Simulation summary

[rev-vdW-DF2//r2SCAN+rVV10] amorphous SiO2 with 4.1 OH/nm², HfCl4 adsorbed on a full inhibitor layer of butyl(dimethylamino)dimethylsilane (bound by SiMe2(nBu)(NMe2) + H* → SiC6H15* + C2H7N; 2.1 per nm²), less one molecule per cell,, 1.45 nm² cell (remark: not checked against measurements; one patch of a glass that a learned potential made; the slab has a lower form): non-dissociative adsorption energy (negative if bound) = -0.76 eV
[DD-r2SCAN] 4H-carborundum, oxygen–phosphorus complex (O_C–P_C), in its lowest form at each charge (remark: the pair may not be bound; not checked against measurements): minimum principal component of the elastic dipole tensor, charge state +3, Fermi level at the valence band maximum (positive for expansion) = 4.1 eV, elastic dipole tensor, middle principal component, q = +3, E_F at VBM, positive if the defect expands the lattice = 19.8 eV, highest principal component of the elastic dipole tensor, P_max (charge state +3, Fermi level at the valence band maximum, positive for expansion of the host) = 26.1 eV
[scalar-relativistic LDA] an isolated pair of neutral Ge and Ta atoms, lowest electronic state found, relative to the separate atoms (remark: not checked against measurements; lacks spin-orbit coupling, which matters here): interatomic potential at 1 Å = 172.7 eV, interatomic potential at 1.1 Å = 107.7 eV, interatomic potential at 1.2 Å = 67.44 eV, interatomic potential at 1.3 Å = 42.21 eV, interatomic potential at 1.4 Å = 26.24 eV, interatomic potential at 1.5 Å = 15.91 eV
[hybrid DFT (HSE06)] O adatom on freestanding 1L-WSe2 (2H, biaxial strain ε = +4%): stable charge state at midgap Fermi level = 0.00 e, only stable charge state q = 0.00 e
[rev-vdW-DF2] Si(111), with one H on each top Si atom, ordered monolayer of the alkyne C6H10 (Si-H* + R-C≡CH → Si-CH=CHR*, R = butyl) (remark: not checked against measurements; a small difference, which magnifies errors): differential reaction energy per molecule from 3.13 to 3.91 molecules/nm² (negative = favorable) = -2.5 eV, differential reaction energy per molecule from 3.91 to 5.21 molecules/nm² (negative = favorable) = -1.3 eV
[transition-state theory on ωB97M(2)//PBE0-D3(BJ)] gas-phase reaction SnMe3(OEt) → SnMe3(OH) + C2H4 (remark: not checked against measurements): log10 k_uni (s⁻¹) in the high-pressure limit at 200 °C = -15.0, log10 k_uni (s⁻¹) in the high-pressure limit at 300 °C = -9.9, log10 k_uni (s⁻¹) in the high-pressure limit at 400 °C = -6.4
[DFT (r2SCAN)] InGaZnO4 with an amorphous structure, O atom (bonded to 1 In, 1 Ga and 1 Zn; 2.93 Å from the defect) at interstitial H (charge -1; as a hydroxyl; nearest metals Zn at 2.6 Å, Zn at 2.7 Å, In at 2.7 Å, Ga at 3.1 Å and Ga at 3.3 Å) (remark: such values missed their lab check; a learned potential made the glass; metals trap two of the electrons, and in HSE06 such forms are almost never as stable as charge +1; includes a lasting rearrangement of the glass): ¹⁷O C_Q = 4.40 MHz, electric field gradient asymmetry parameter = 0.76
[optB88-vdW//r2SCAN+rVV10] clean (110) surface of molybdenum, reaction SiH2(NEt2)2 → SiH(NEt2)2* + H* (SiH2(NEt2)2 = bis(diethylamino)silane) at a full inhibitor layer of aniline (bound by aniline → C6H6N* + ½ H2; 2.6 per nm²), 1.54 nm² cell (remark: not checked against measurements): E_TS relative to the separated reactants = 0.88 eV, activation energy from the adsorbed state = 1.80 eV
[RPBE + transition-state theory with a kT/h prefactor] N dangling bond bonded to three Ga, close to the interface of SiO2 on polar GaN faces, 0.9 Å into the GaN from interface 2, the N face, (000-1), of GaN against SiO2, total charge 0, reaction: N• + H2 → N-H + H (remark: one path at one site in one model; a higher saddle may be missing; not checked against measurements): log10 k_f (k_f in s⁻¹, ZPE-corrected) at 125 °C = -5.2, log10 k_f (k_f in s⁻¹, ZPE-corrected) at 400 °C = 2.4, log10(k_rev/s⁻¹) with zero-point energy correction at 125 °C = -7.6, log10(k_rev/s⁻¹) with zero-point energy correction at 400 °C = 1.0
[PBE0-D3(BJ)//ωB97X-D3(BJ)] gas-phase electron-impact dissociative ionization e + LaCl3(AsH3) → LaCl2(AsH3)⁺ + Cl + 2e (remark: not checked against measurements): thermochemical threshold at 0 K = 10.74 eV
[PBEsol ΔSCF on r2SCAN+rVV10 geometries] ZrO2(-111) (monoclinic, hydroxylated, bridging OH at 4.5 nm⁻²), C atom (bonded to 2 H, C and S) of intact adsorbed EtSH, coverage 0.75 per nm² (remark: not checked against measurements; at best metastable, as a reacted form is lower): core-level C 1s binding-energy shift (relative to C bonded to 2 H, C and S in gaseous EtSH) = -1.20 eV
[optB88-vdW//rev-vdW-DF2] the reaction PhEt* → cyclo[C(CH2CH2)CHCHCHCHCH]* + H* on Ru(10-15), PhEt: ethylbenzene (remark: the same calculation in rev-vdW-DF2 missed its lab check): activation energy from the adsorbed reactant = 0.45 eV, saddle-point energy with respect to the gaseous reactant = -2.10 eV
[PBEsol on r2SCAN+rVV10 geometries] a free-standing (111) film of 8 cation layers cut from polar orthorhombic (Pca21) HfO2, polar axis c, in-plane lattice relaxed, with areas as cut, bare (remark: not checked against measurements): relative energy of the parent bulk polymorph, referenced to bulk monoclinic P21/c = 60.0 meV per cation, vacuum level difference between the polar faces (positive minus negative) = -3.48 eV
[PBE0-D3(BJ)//ωB97X-D3(BJ)] gaseous RuF2(NH2)⁺, triplet, cation of: amidodifluororuthenium: E_elec(S = 2) − E_elec(S = 1) = 0.19 eV
[binary-encounter-Bethe (BEB) theory on Hartree-Fock orbitals with an ωB97M-V threshold] gaseous AlCl2(Me-amd), name: dichloro(N,N'-dimethylacetamidinato)aluminium (remark: not checked against measurements): σ_max (total electron-impact ionization) = 21.8 Å², electron impact energy at maximum σ_ion = 74 eV
[r2SCAN+rVV10] amorphous Si36F8O68 representing fluorosilicate glass (SiOF) with 7 at.% F, reaction Si-F + H2 → Si-H + HF of one molecule with one Si-F bond, at one 1.58 Å bond picked as typical, with the attacked Si bonded to F at 1.58, O at 1.60, O at 1.61 and O at 1.61 Å, and the leaving F to 1 Si, in the product (remark: the glass is a bond-switching model): net Bader charge of the silicon atom under attack = 3.12 e, QTAIM charge of the molecule's attacking H atom = -0.65 e